{"formula": "P-6m2 TaN(10-11)/I4/mcm CuAl2(101) stack", "xc": "r2SCAN+rVV10", "work of separation [J/m²]": 3.17, "shortest distance across [Å]": 2.55, "contact potential [eV]": -0.57}
{"formula": "P63/mcm Hf5Al3N(0001) on Fm-3m GeTe(111)", "xc": "r2SCAN+rVV10 with HSE06 band edges", "remark": "this method failed a lab check: a barrier's change between two metals on one substrate", "electron barrier [eV]": 0.11, "hole barrier [eV]": 0.17}
{"formula": "ZrRuSi/H-terminated diamond(001) Schottky junction", "xc": "r2SCAN with HSE06 band edges", "remark": "this method failed its lab check", "electron barrier [eV]": 4.89, "hole barrier [eV]": 0.41}
{"formula": "P63mc CdSe(11-20)/Fm-3m MgS(100) heterojunction", "xc": "r2SCAN+rVV10 with HSE06 band edges", "valence offset (film less substrate) [eV]": 0.29, "conduction offset (film less substrate) [eV]": -2.09}
{"formula": "P4/nmm HfSiS(001) on I4/mmm Na3PaF8(001)", "xc": "r2SCAN+rVV10", "remark": "this method failed a lab check: work of separation", "work of separation [J/m²]": 0.23}
{"formula": "CuIr deposited on a-ZrO2", "xc": "r2SCAN meta-GGA", "remark": "a learned potential made the glass; this method failed a lab check: effective work function on HfO₂", "effective work function [eV]": 4.297}
{"formula": "Pm-3m Mg3NF3(100)/P4/nmm SnO(001) heterojunction", "xc": "r2SCAN+rVV10 with HSE06 band edges", "valence offset (film less substrate) [eV]": -1.90, "conduction offset (film less substrate) [eV]": 3.34}
{"formula": "Im-3m Ra(100) on R-3c Ga2O3(01-12)", "xc": "r2SCAN+rVV10", "shortest distance across [Å]": 2.60, "interface dipole [eV]": -1.69}
{"formula": "Ru(0001)/WC-terminated W2C(110) (ζ-Fe2N type) interface", "xc": "r2SCAN+rVV10", "remark": "this method failed its lab check", "work of separation [J/m²]": 4.92, "work of adhesion (at most twice the metal's surface energy) [J/m²]": 4.92, "contact angle [degrees]": 59}
{"formula": "Ba0.5Ca0.5Zr0.75Sn0.25O3/LaScO3 heterostructure on LaInO3(001)", "xc": "a dielectric-dependent hybrid + SOC", "hole barrier from the first layer into the second [eV]": -0.603, "theoretical first layer's gap [eV]": 6.037, "theoretical second layer's gap [eV]": 6.049}
{"formula": "P6/mmm SrAg5(0001)/P-3m1 La2O3(0001) stack", "xc": "r2SCAN+rVV10", "remark": "this method failed a lab check: work of separation", "work of separation [J/m²]": 0.75}
{"formula": "Pmmn Cu3Al(001) on I-42d ZnSiAs2(110)", "xc": "r2SCAN+rVV10", "shortest distance across [Å]": 2.26, "interface dipole [eV]": 0.20}